Computed values

crystal & space group & method & V_zz at the Sr nucleus [×10²¹ V/m²] & strontium electric field gradient (EFG) asymmetry parameter & absolute value of eQV_zz/h at the strontium nucleus [MHz] & highest zero-field quadrupole resonance frequency of the Sr nuclei [MHz] \\
\hline
Sr2RhSn8 & No. 123 & r2SCAN meta-GGA & 1.17 & 0.00 & 8.66 & 1.44 \\